With rev-vdW-DF2//r²SCAN+rVV10, we obtain for bare m-HfO$_{2}$(001) with adsorbed NH$_{3}$ (0.95 intact molecules per nm²) (remark: the surface is metastable, as it has a lower form) a ΔE$_{ads}$ (negative means binding) of -1.45 eV.
Calculations on atomic O adsorbed on GaN(10-10), with one OH on each top Ga and one H on each top N (coverage 1.01 per nm²) with rev-vdW-DF2//r²SCAN+rVV10 (remark: not checked against measurements; a bond of the surface opens) yield a ΔE$_{ads}$ (negative means binding) of -2.55 eV and a ΔE$_{ads}$ relative to ½ O$_{2}$(g) of 0.53 eV.
With r²SCAN+rVV10, we obtain for SiMe3Cl adsorbed on Si(111), with one CH3 on each top Si atom (coverage 0.87 per nm², intact) (remark: not checked against measurements) a ΔE$_{ads}$ (negative means binding) of -0.30 eV.
With rev-vdW-DF2//r²SCAN+rVV10, we obtain for O2 adsorbed on amorphous SiO2 with 4.1 OH per nm² (coverage 0.69 per nm², intact) (remark: the same calculation in r2SCAN+rVV10 missed its lab check; one small patch, and a learned potential made the glass; the surface is metastable, as it has a lower form) a ΔE$_{ads}$ (negative means binding) of -0.18 eV.
With r²SCAN+rVV10//rev-vdW-DF2, we obtain for CH$_{3}$* on Al/Sc-terminated Al$_{3}$Sc(111) precovered with 9.5 C*/nm² (in-plane cell area 1.16 nm²) (remark: the same calculation in rev-vdW-DF2 missed its lab check on clean surfaces; the surface itself rearranges; the layer rearranges into a lower form than its reference; an adsorbed state may be short-lived; may include a further rebuilding of the surface) a binding energy to the surface (negative if bound) of -2.13 eV and an adsorption energy relative to that on the clean surface (positive = destabilized) of -0.06 eV.
With RPBE-D3//r²SCAN+rVV10, we obtain for EtOH adsorbed on Si0.5Ge0.5(100), with OH on each dimer's Si and H on its Ge, on alternate sides of the row (0.82 intact molecules per nm²) (remark: not checked against measurements; one random arrangement of the alloy) a ΔE$_{ads}$ (negative means binding) of -0.65 eV.
Calculations on CHF3 adsorbed on bare RuAl(110) (coverage 1.00 per nm², intact) with vdW-DF2 (remark: the same calculation in r2SCAN+rVV10 missed its lab check) yield a ΔE$_{ads}$ (negative means binding) of -0.19 eV.
Calculations on PF$_{3}$* on N-precovered Mo(110), 4.6 N nm⁻² (in-plane cell area 1.75 nm²) with optB88-vdW//rev-vdW-DF2 (remark: the same calculation in rev-vdW-DF2 missed its lab check on clean surfaces; the search may have missed a lower arrangement of the layer) yield a binding energy to the surface (negative if bound) of -1.59 eV.
With RPBE-D3//r²SCAN+rVV10, we obtain for SiH$_{4}$ on amorphous Al$_{2}$O$_{3}$ with 7.2 OH/nm² (0.90 intact molecules per nm²) (remark: not checked against measurements; one small patch, and a learned potential made the glass; the surface is metastable, as it has a lower form; a bond of the surface opens) a ΔE$_{ads}$ (negative means binding) of -0.39 eV.
Calculations on N2H4 adsorbed on bare anatase TiO2(101) (coverage 0.86 per nm², intact) with HSE06-D3//r²SCAN+rVV10 yield a ΔE$_{ads}$ (negative means binding) of -1.43 eV.
With HSE06-D3//r²SCAN+rVV10, we obtain for TiCl4 adsorbed on hydroxylated tetragonal SrTiO3(001), SrO-ended, with 3.3 OH that bridge two Sr and 3.3 lattice OH per nm² (coverage 0.83 per nm², intact) (remark: not checked against measurements; the real surface's reconstruction is left out; the surface is metastable, as it has a lower form; a bond of the surface opens) a ΔE$_{ads}$ (negative means binding) of -4.00 eV.
Calculations on GeH4 adsorbed on bare C54-TiSi2(001) (coverage 0.64 per nm², intact) with RPBE (remark: not checked against measurements; partly dissociated, with a bond stretched by over 18%; the thin slab distorts; the surface is metastable, as it has a lower form; at best metastable, as a reacted form is lower in r2SCAN+rVV10) yield a ΔE$_{ads}$ (negative means binding) of 0.11 eV.
With vdW-DF2, we obtain for I atom adsorbed on the clean Cu(111) surface (adsorbate density 1.14 nm^-2) (remark: the same calculation in r2SCAN+rVV10 missed its lab check; the program warned about an electronic state) a ΔE$_{ads}$ (negative means binding) of -2.29 eV and a ΔE$_{ads}$ relative to ½ I2(g) of -1.34 eV.
With rev-vdW-DF2, we obtain for H2S adsorbed on TiN(111), with a full layer of F in the places of the next N (coverage 1.08 per nm², intact) (remark: not checked against measurements; an idealized termination) a ΔE$_{ads}$ (negative means binding) of -0.13 eV.
Calculations on SiH$_{4}$ on the hydrogen-terminated diamond (111) surface (one H per top-layer C atom) (1.14 intact molecules per nm²) with HSE06-D3//r²SCAN+rVV10 (remark: not checked against measurements) yield a ΔE$_{ads}$ (negative means binding) of -0.21 eV.
With RPBE//rev-vdW-DF2, we obtain for adsorbed CHCNH$_{2}$ on Ni/Si-terminated NiSi(111) (remark: the same calculation in rev-vdW-DF2 missed its lab check) a binding energy to the surface (negative if bound) of -2.48 eV and a ΔE$_{f}$ (vs. CH$_{4}$(g), NH$_{3}$(g), H$_{2}$(g)) of 2.77 eV.
With RPBE//rev-vdW-DF2, we obtain for CH$_{2}$CCH$_{2}$ adsorbed on the Pt (111) facet (remark: the same calculation in rev-vdW-DF2 missed its lab check) a binding energy to the surface (negative if bound) of -1.30 eV and a formation energy w.r.t. CH$_{4}$(g) + H$_{2}$(g) of 3.55 eV.
With optB88-vdW//rev-vdW-DF2, we obtain for HN(CH$_{3}$)$_{2}$ on Si-terminated NiSi$_{2}$(111) (remark: the same calculation in rev-vdW-DF2 missed its lab check) a binding energy to the surface (negative if bound) of -1.19 eV and a ΔE$_{f}$ (vs. CH$_{4}$(g), NH$_{3}$(g), H$_{2}$(g)) of 0.69 eV.
Calculations on Sn(NMe2)4 adsorbed on bare monoclinic ZrO2(-111) (coverage 0.75 per nm², intact) with RPBE-D3//r²SCAN+rVV10 (remark: not checked against measurements) yield a ΔE$_{ads}$ (negative means binding) of -2.63 eV.
With ωB97M-V//r²SCAN+rVV10, we obtain for BuSH adsorbed on amorphous Si3N4 with 4.3 NH2 and 4.3 NH per nm² (0.86 intact molecules per nm²) (remark: not checked against measurements; one small patch, and a learned potential made the glass; the surface is metastable, as it has a lower form) a ΔE$_{ads}$ (negative means binding) of -0.77 eV.
With rev-vdW-DF2, we obtain for NHNH adsorbed on the Rh (111) facet (remark: this method missed its lab check) a binding energy to the surface (negative if bound) of -2.01 eV and a formation energy w.r.t. NH$_{3}$(g) + H$_{2}$(g) of 1.23 eV.
With HSE06-D3//r²SCAN+rVV10, we obtain for TaF$_{5}$ adsorbed on single-layer MoS$_{2}$ without a substrate (0.72 intact molecules per nm²) (remark: not checked against measurements; counts from the monomer, though the vapour can be largely dimers) a ΔE$_{ads}$ (negative means binding) of -0.68 eV.
With RPBE//rev-vdW-DF2, we obtain for C$_{2}$H$_{6}$ adsorbate on the silicon-terminated (112) face of tetragonal-phase WSi$_{2}$ (remark: the same calculation in rev-vdW-DF2 missed its lab check) a binding energy to the surface (negative if bound) of 0.12 eV and a formation energy w.r.t. CH$_{4}$(g) + H$_{2}$(g) of 0.95 eV.
With RPBE//rev-vdW-DF2, we obtain for Ir(EtCp)(chd) adsorbed on Ir(111) (chd: 1,3-cyclohexadiene) (remark: the same calculation in rev-vdW-DF2 missed its lab check) a binding energy to the surface (negative if bound) of 0.55 eV and a ΔE$_{f}$ (vs. Ir(s), CH$_{4}$(g), H$_{2}$(g)) of 16.42 eV.
With rev-vdW-DF2, we obtain for SiI$_{4}$ adsorbed on the Si-terminated (10$\bar{1}$1) surface of hexagonal MoSi$_{2}$ (remark: this method missed its lab check) a binding energy to the surface (negative if bound) of -0.75 eV and a ΔE$_{f}$ (vs. HI(g), SiH$_{4}$(g), H$_{2}$(g)) of -3.41 eV.
Calculations on TiCl$_{4}$ adsorbate on a bare β-Ga$_{2}$O$_{3}$(010) slab (0.73 intact molecules per nm²) with HSE06-D3//r²SCAN+rVV10 (remark: not checked against measurements; partly dissociated, with a bond stretched by over 18%; the surface is metastable, as it has a lower form; a bond of the surface opens) yield a ΔE$_{ads}$ (negative means binding) of -3.58 eV.
With RPBE//rev-vdW-DF2, we obtain for CH$_{2}$ICHO adsorbed on the Ru (0001) facet (remark: the same calculation in rev-vdW-DF2 missed its lab check; some starts fell apart, so it may be short-lived) a binding energy to the surface (negative if bound) of -0.59 eV and a formation energy with H$_{2}$O(g), CH$_{4}$(g), HI(g) and H$_{2}$(g) as reference species of 2.84 eV.
With rev-vdW-DF2, we obtain for HexSH adsorbed on bare β-Mo2N(001) (0.69 intact molecules per nm²) (remark: the same calculation in r2SCAN+rVV10 missed its lab check; the surface is metastable, as it has a lower form; at best metastable, as a reacted form is lower in r2SCAN+rVV10) a ΔE$_{ads}$ (negative means binding) of -1.59 eV.
Calculations on dicobalt hexacarbonyl tert-butylacetylene adsorbed on 4H-SiC(0001), with one OH on each top Si atom (0.56 intact molecules per nm²) with r²SCAN+rVV10 (remark: not checked against measurements; an idealized termination) yield a ΔE$_{ads}$ (negative means binding) of -0.85 eV.
Calculations on AlMe2Cl adsorbed on bare rutile SnO2(110) (0.78 intact molecules per nm²) with RPBE-D3//r²SCAN+rVV10 (remark: not checked against measurements; depends on the slab's thickness; counts from the monomer, though the vapour can be largely dimers; at best metastable, as a reacted form is lower in r2SCAN+rVV10) yield a ΔE$_{ads}$ (negative means binding) of -2.38 eV.